{"formula": "AgAsNa2O4", "sg": "I-4", "xc": "DFT (PBEsol)", "ΔEf [eV per atom]": -1.32}